Simulation summary

Formula; Space group; Case; Functional; Result
monoclinic ordered Cd₀.₅Zn₀.₅Sn₃O₄; Pm; neutral vacant tin site (site 6 of 6), 32-atom host supercell; r2SCAN meta-GGA; density of states within about 0.4 eV of the Fermi energy 0.128 states/eV per atom
monoclinic IrSb₂; P2₁/c; (001) slab, 12.2 Å thick layer; CHGNet 0.3.0 (machine-learned potential); specific surface energy 0.44 J/m^2
rhombohedral MgHfSn₂; R3̄m; (101̄0) slab, 8.6 Å thick layer; r2SCAN meta-GGA; electron work function 3.83 eV
monoclinic Sr₃Ga₈; C2/m; tin dopant on a gallium site (site 2 of 4), 1 out of 24; HSE06 hybrid DFT; ΔE_sub -0.11 eV
orthorhombic Sr₂SiS₄; Ama2; -; HSE06 hybrid DFT; "unit-cell edge length a 9.798 angstrom; b lattice parameter 10.23 angstrom; unit cell dimension c 7.107 angstrom"
tetragonal WFeCo₂; P4/mmm; -; r2SCAN meta-GGA; density of states within about 0.4 eV of the Fermi energy 0.760 states/eV per atom
orthorhombic YSc₂CuAl₃Ge₂; Amm2; -; vdW-DF; density of states within about 0.2 eV of the Fermi energy 0.482 states/eV per atom
hexagonal Mo₂CSi; P6̄m2; neutral hydrogen at an interstitial site, 36-atom host supercell; HSE06 hybrid DFT; density of states within about 0.4 eV of the Fermi energy 0.300 states/eV per atom